Calculated properties

In11GaW12O48 (Cmmm); r²SCAN+U; bulk elastic modulus: 216 GPa
Nb4SiC2 (Cmcm); DFT (r2SCAN); bulk elastic modulus: 239 GPa
TbNi4Cu (P-6m2); DFT (r2SCAN); bulk elastic modulus: 158 GPa
SrSnGeO5 (P-1); r²SCAN+rVV10; bulk elastic modulus: 105 GPa